Task: estimate the r²SCAN result for Y₂AgSn in Amm2.
Answer: formation energy -0.6 eV/atom

Task: estimate the PET-OMat-S+D3(BJ) (machine-learned potential) result for Ga₅AlP₆ in P31m.
Answer: formation energy -0.4 eV/atom

Task: estimate the PET-OMat-S (machine-learned potential) result for CaMg₂PdPt in Cmcm.
Answer: formation energy -0.7 eV/atom

Task: estimate the HSE06 result for ordered MgScMo₀.₅W₀.₅O₄ in C2/m (remark: not the ground state; doubtful: the cells may be in different spin or electronic states, so their differences needn't come from the stated change).
Answer: formation energy -2.6 eV/atom

Task: estimate the PBEsol result for Be₂AuGaSe₄ in I4̄2m.
Answer: formation energy -0.5 eV/atom

Task: estimate the r2SCAN+D3(BJ) result for ordered Cs₀.₅K₀.₅SbO₂ in C2 (remark: doubtful: it includes the strain energy of another functional's geometry).
Answer: formation energy -1.6 eV/atom

Task: estimate the PBEsol+D3(BJ) result for RbNa₂OCl in P4/mbm.
Answer: formation energy -1.6 eV/atom

Q: What does LDA give for elpasolite Cs₂LiLaCl₆?
A: The formation energy is -2.4 eV/atom.

Task: estimate the LDA result for ZrSn₃S₇Se in P3m1.
Answer: formation energy -0.8 eV/atom

Q: What does r²SCAN give for Ir₃ZnGa₂ in P4/mmm?
A: The formation energy is -0.4 eV/atom.

Q: What does LAK give for ZnCAs₂ in R3̄m?
A: The formation energy is 0.8 eV/atom.

Q: What does r²SCAN give for ordered Mg₀.₂₅Hg₀.₅Zn₀.₂₅Te₀.₇₅S₀.₂₅ in Cm?
A: The formation energy is -0.5 eV/atom.

Task: estimate the TPSS result for SnPbYI₇ in Cm (remark: doubtful: it includes the strain energy of another functional's geometry).
Answer: formation energy -1.0 eV/atom

Q: What does SevenNet-l3i5 (machine-learned potential) give for Mg₆NPAs₂ in Fm3̄m?
A: The formation energy is -0.6 eV/atom.

Task: estimate the r²SCAN result for Ti₂NbRh₃ in P4/mmm.
Answer: formation energy -0.7 eV/atom

Task: estimate the PBEsol result for Sr₂PdAl in R3m.
Answer: formation energy -0.5 eV/atom

Task: estimate the LDA result for GaAl₂BSb₄ in Amm2.
Answer: formation energy 0.1 eV/atom

Q: What does r²SCAN give for CoCu in Pm-3m?
A: The formation energy is 0.3 eV/atom.

Q: What does PBEsol give for NbSi in Pm3̄m?
A: The formation energy is -0.3 eV/atom.

Task: estimate the mBEEF result for Si₂CGe in I4̄2d (remark: doubtful: it includes the strain energy of another functional's geometry).
Answer: formation energy 0.1 eV/atom

Task: estimate the PBEsol result for Cs₂SrMgBi₂ in P4̄m2.
Answer: formation energy -0.6 eV/atom

Q: What does r²SCAN give for InBiO₄ in P2/c?
A: The formation energy is -1.3 eV/atom.

When GaTe (C2/m) is measured, the formation enthalpy is -78 kJ/mol, or -0.40421 eV/atom (298 K, calorimetry).
Task: estimate the rev-vdW-DF2 result for GaTe in R3m.
Answer: formation energy -0.3 eV/atom

Task: estimate the PBEsol+D3(BJ) result for ordered Ga₀.₅Al₀.₅Bi in I4̄2d (remark: doubtful: it includes the strain energy of another functional's geometry).
Answer: formation energy 0.1 eV/atom

Task: estimate the mBEEF result for Pb₃Zr₂TiO₉ in P3m1 (remark: doubtful: it includes the strain energy of another functional's geometry).
Answer: formation energy -2.6 eV/atom

Task: estimate the LDA result for KBiSTe in R3m.
Answer: formation energy -0.7 eV/atom

Q: What does LDA give for Sn₆CSi₃ in R3m (remark: doubtful: it includes the strain energy of another functional's geometry)?
A: The formation energy is 0.4 eV/atom.

Q: What does r²SCAN give for ScAl2CNO in R-3m?
A: The formation energy is -1.8 eV/atom.

Q: What does LDA give for FePt₂Pd in P4/mmm (remark: not the ground state)?
A: The formation energy is -0.1 eV/atom.

Task: estimate the r²SCAN result for ZrRu₃C in Pm3̄m.
Answer: formation energy -0.4 eV/atom

Q: What does r²SCAN give for NaSe₂F₂ in C2/m?
A: The formation energy is -1.4 eV/atom.

Task: estimate the PBEsol result for ordered In₁.₅Ga₀.₅NAs in Cm.
Answer: formation energy 0.0 eV/atom